* reaction Ru(cyclo[CH2CHCHCHCHCH])(cymene)* → Ru(cymene)* + cyclo[CH2CHCHCHCHCH]* on Ru(10-11), cymene: p-cymene: optB88-vdW//rev-vdW-DF2 (remark: the same calculation in rev-vdW-DF2 missed its lab check; the barrier may be too low, as DFT didn't follow the whole path; the barrier may be far too high, as the path may not begin at the reactant's lowest pose) activation energy (E_a) relative to the adsorbed reactant state 0.71 eV
* formation of Ta(NH2)(HF)* from Ta(NH3)F* on the N-terminated (10-11) facet of ε-phase TaN: r2SCAN+rVV10//rev-vdW-DF2 (remark: the same calculation in rev-vdW-DF2 missed its lab check) activation energy (E_a) relative to the adsorbed reactant state 2.16 eV
* Rh–ring bond cleavage in adsorbed Rh(cyclo[C(CH2)CHCHCHCH]) on Rh(211), giving Rh* and cyclo[C(CH2)CHCHCHCH]*: RPBE//rev-vdW-DF2 activation energy (E_a) relative to the adsorbed reactant state 0.51 eV
* CH3C(CH)CH2* → CH3CCH* + CH2* on Cu(111): r2SCAN+rVV10//rev-vdW-DF2 (remark: the same calculation in rev-vdW-DF2 missed its lab check) activation energy (E_a) relative to the adsorbed reactant state 1.52 eV
* SiFCH3* -> SiCH3* + F* on IrSi(011) with Si termination, in the b < a < c setting: RPBE//rev-vdW-DF2 activation energy (E_a) relative to the adsorbed reactant state 0.48 eV
* splitting of chemisorbed HCHO into adsorbed CH2 and an oxygen adatom on Al-terminated θ-CuAl2(001): rev-vdW-DF2 (remark: this method missed its lab check) activation energy (E_a) relative to the adsorbed reactant state 0.67 eV, apparent activation energy relative to the gas-phase reactant -1.87 eV
* surface reaction CCHCC_ads → CHC_ads + C2_ads at the Al/Co-terminated (110) surface of CoAl: rev-vdW-DF2 (remark: this method missed its lab check) activation energy (E_a) relative to the adsorbed reactant state 1.19 eV
* CH2OH* dissociation to CH2* + OH* on Si-terminated TiSi2 (C54) (111): r2SCAN+rVV10//rev-vdW-DF2 (remark: the same calculation in rev-vdW-DF2 missed its lab check) activation energy (E_a) relative to the adsorbed reactant state 0.78 eV
* SiICH3(ads) → CH3(ads) + SiI(ads) on hexagonal MoSi2(10-11) (Si termination): rev-vdW-DF2 (remark: this method missed its lab check) activation energy (E_a) relative to the adsorbed reactant state 1.27 eV
* surface dissociation step AlH3* + * → AlH2* + H* on Al/Ir-terminated IrAl(110): optB88-vdW//rev-vdW-DF2 (remark: the same calculation in rev-vdW-DF2 missed its lab check; a bond is so stretched that an adsorbate may be little more than its pieces) activation energy (E_a) relative to the adsorbed reactant state 0.14 eV
* reaction Ni(iPr-dad)* → Ni* + iPr-dad* on Al/Ni-terminated NiAl(110), iPr-dad: 1,4-diisopropyl-1,4-diazabutadiene: RPBE//rev-vdW-DF2 (remark: only an estimate, as no saddle converged) activation energy (E_a) relative to the adsorbed reactant state 1.33 eV
* dissociation of adsorbed CCH2CH2C into 2 adsorbed CH2C on Ir(111): r2SCAN+rVV10//rev-vdW-DF2 (remark: the same calculation in rev-vdW-DF2 missed its lab check) activation energy (E_a) relative to the adsorbed reactant state 1.64 eV
* reaction cyclo[CH(SiCl3)CHCHCHCH]* → cyclo[CH(SiCl2)CHCHCHCH]* + Cl* on Si-terminated TiSi(210) (axes b < c < a): optB88-vdW//rev-vdW-DF2 (remark: the same calculation in rev-vdW-DF2 missed its lab check) activation energy (E_a) relative to the adsorbed reactant state 0.73 eV, apparent activation energy relative to the gas-phase reactant -0.40 eV
* elementary step CH3CH2CH2CH3* → CH3CH2CH2CH2* + H* on the Al-terminated (110) surface of γ-TiAl: optB88-vdW//rev-vdW-DF2 (remark: the same calculation in rev-vdW-DF2 missed its lab check) activation energy (E_a) relative to the adsorbed reactant state 1.60 eV, apparent activation energy relative to the gas-phase reactant 1.17 eV
* the reaction NiCp2* → Ni(cyclo[CCHCHCHCH])(Cp)* + H* on Ni/Si-terminated NiSi(111) precovered with 2.6 Si per nm², 1.54 nm² cell: RPBE//rev-vdW-DF2 activation energy (E_a) relative to the adsorbed reactant state 1.17 eV, apparent activation energy relative to the gas-phase reactant 0.73 eV, E_TS(covered) − E_TS(clean), both relative to the gas phase 0.27 eV
* elementary step Al(N(CH3)2)F* → N(CH3)2* + AlF* on Al3Ti(110) (Al termination): optB88-vdW//rev-vdW-DF2 (remark: the same calculation in rev-vdW-DF2 missed its lab check) activation energy (E_a) relative to the adsorbed reactant state 0.95 eV
* splitting of chemisorbed CH2OH into adsorbed CHOH and a hydrogen adatom on Si-terminated NiSi2(111): r2SCAN+rVV10//rev-vdW-DF2 (remark: the same calculation in rev-vdW-DF2 missed its lab check) activation energy (E_a) relative to the adsorbed reactant state 1.58 eV
* surface reaction SiCl2CH3_ads → CH3_ads + SiCl2_ads at the Co/Si-terminated (100) surface of CoSi: RPBE//rev-vdW-DF2 activation energy (E_a) relative to the adsorbed reactant state 1.14 eV
* splitting of chemisorbed CH3C(O)CC(CH3)O into adsorbed CH3CCC(CH3)O and an oxygen adatom on Al-terminated RuAl(100): r2SCAN+rVV10//rev-vdW-DF2 (remark: the same calculation in rev-vdW-DF2 missed its lab check) activation energy (E_a) relative to the adsorbed reactant state 1.21 eV
* SiCH3(ads) → CH3(ads) + Si(ads) on Mo(110) at a C precoverage of 12.5 nm⁻², 1.12 nm² cell: r2SCAN+rVV10//rev-vdW-DF2 (remark: the same calculation in rev-vdW-DF2 missed its lab check on clean surfaces' barriers; the surface itself rearranges; the layer rearranges into a lower form than its reference; the layer has a lower arrangement that the search missed; the barrier may be too high, as the path starts above the reactants' lowest state; counts from the reactant's rearranged layer; the top may be too high, as its layer is in a higher form than the reactant's; may include a further rebuilding of the surface; the barrier may be too low, as DFT didn't follow the whole path) activation energy (E_a) relative to the adsorbed reactant state 1.85 eV
* HN(CH3)2* dissociation to N(CH3)2* + H* on Ni-terminated δ-Ni2Si(100) (cell axes ordered b < a < c): RPBE//rev-vdW-DF2 activation energy (E_a) relative to the adsorbed reactant state 1.75 eV, apparent activation energy relative to the gas-phase reactant 0.98 eV
* splitting of SiCl3OH* into SiCl3* and OH* on the Mo5Si3(110) surface with silicon as the outermost layer: RPBE//rev-vdW-DF2 (remark: the saddle is mainly another motion than the bond's breaking; the reactant is unbound in this method, so this means little) activation energy (E_a) relative to the adsorbed reactant state 0.86 eV
* surface dissociation step CH3C* + * → CH2C* + H* on N/Ti-terminated TiN(100): optB88-vdW//rev-vdW-DF2 (remark: the same calculation in rev-vdW-DF2 missed its lab check; the saddle has no imaginary mode on a rigid slab) activation energy (E_a) relative to the adsorbed reactant state 0.94 eV
* the reaction Al(N(CH3)2)2F* → Al(N(CH3)2)F* + N(CH3)2* on Al/Rh-terminated RhAl(110): optB88-vdW//rev-vdW-DF2 (remark: the same calculation in rev-vdW-DF2 missed its lab check) activation energy (E_a) relative to the adsorbed reactant state 0.75 eV, apparent activation energy relative to the gas-phase reactant -2.14 eV
* reaction Ta((CH3)3CN)(CH3NCH2)(N(CH3)2)2* → Ta((CH3)3CN)(N(CH3)2)2* + CH3NCH2* on Si-terminated TaSi2(10-12): optB88-vdW//rev-vdW-DF2 (remark: the same calculation in rev-vdW-DF2 missed its lab check) activation energy (E_a) relative to the adsorbed reactant state 0.79 eV
* dissociation of adsorbed SiCl3 into SiCl2* and Cl* on Si-terminated t-WSi2(112) (tetragonal): optB88-vdW//rev-vdW-DF2 (remark: the same calculation in rev-vdW-DF2 missed its lab check) activation energy (E_a) relative to the adsorbed reactant state 0.35 eV
* loss of Cl from Al(N(CH3)2)Cl* forming Al(N(CH3)2)* and Cl* over Al3Ta(110) (Al-terminated): r2SCAN+rVV10//rev-vdW-DF2 (remark: the same calculation in rev-vdW-DF2 missed its lab check; the top lies below the separated reactants or products) activation energy (E_a) relative to the adsorbed reactant state 0.85 eV
* Mo(HF)(NH)* dissociation to Mo(NH)* + HF* on β-Mo2N(001) (Mo/N termination): rev-vdW-DF2 (remark: this method missed its lab check) activation energy (E_a) relative to the adsorbed reactant state 0.37 eV
* AlH3(ads) → AlH2(ads) + H(ads) on the Ni(111) surface: r2SCAN+rVV10//rev-vdW-DF2 (remark: the same calculation in rev-vdW-DF2 missed its lab check; a reactant or product has no intact minimum; further bonds break past the saddle) activation energy (E_a) relative to the adsorbed reactant state 0.06 eV, apparent activation energy relative to the gas-phase reactant -2.72 eV
* reaction SiClI* → SiCl* + I* on Si-terminated ZrSi2(021) (axes c < a < b): RPBE//rev-vdW-DF2 activation energy (E_a) relative to the adsorbed reactant state 0.26 eV
* the reaction chain-C6* → 2 CCC* on Al/Sc-terminated Al3Sc(111), chain-C6: a chain of bare carbon atoms: r2SCAN+rVV10//rev-vdW-DF2 (remark: the same calculation in rev-vdW-DF2 missed its lab check) activation energy (E_a) relative to the adsorbed reactant state 1.47 eV
* the reaction CHCHC* → CHC* + CH* on Hf/N-terminated HfN(100): rev-vdW-DF2 (remark: this method missed its lab check; the program warned about an electronic state) activation energy (E_a) relative to the adsorbed reactant state 1.90 eV